Calculated properties

Crystal	System	Theory	Remark	Result
interstitial O near the interface of SiO$_{2}$ on the polar faces of GaN	5.1 Å into the GaN from interface 2, the N face, (000-1), of GaN against SiO2, bonded to 4 Ga at charge +2, bonded to 3 Ga at charge -2	HSE	one site in one model; includes a wider rearrangement of the stack; the defect moves or rebonds away from this site; this method missed its lab check	thermodynamic charge-state transition energy (+1/0) measured from the valence band top of amorphous SiO$_{2}$ 2.65 eV; (+1/0) charge transition level below the CBM of amorphous SiO$_{2}$ 4.82 eV
N_O point defect close to the interface of amorphous HfO$_{2}$ on amorphous SiO$_{2}$	distance to interface 1 = 1.3 Å, in a-HfO$_{2}$, Hf coordination number 3	HSE	one site in one model; a metastable level; includes a wider rearrangement of the stack; not converged with the cell's size; this method missed its lab check	thermodynamic charge-state transition energy (+1/0) measured from the valence band top of amorphous SiO$_{2}$ 2.88 eV; (+1/0) charge transition level below the CBM of amorphous SiO$_{2}$ 4.59 eV
an Al vacancy near the interface of SiO2 on the polar faces of Al0.25Ga0.75N	3.9 Å into the Al0.25Ga0.75N from interface 2, the N face, (000-1), of Al0.25Ga0.75N against SiO2, at a site bonded to 4 N	HSE	one site in one model; the defect moves or rebonds away from this site; not converged with the cell's size; this method missed its lab check	thermodynamic charge-state transition energy (+3/0) measured from the valence band top of amorphous SiO$_{2}$ 1.98 eV; (+3/0) charge transition level below the CBM of amorphous SiO$_{2}$ 5.50 eV